r2SCAN+rVV10 predicts that SbGaSe2S (space group No. 6) (remark: doubtful: it includes the strain energy of another functional's geometry) has a formation energy from the elements of -0.4 eV per atom.
LDA gives ordered GeSe0.75S0.25 (space group No. 160) (remark: doubtful: it includes the strain energy of another functional's geometry) a formation energy from the elements of -0.2 eV per atom.
SCAN gives a sheet of Ge4TeS3 (remark: doubtful: it includes the strain energy of another functional's geometry) a formation energy from the elements of -0.1 eV per atom.
PET-OMat-S (machine-learned potential) predicts that Y4P2S3 (space group P-6m2) has a formation energy from the elements of -1.6 eV per atom.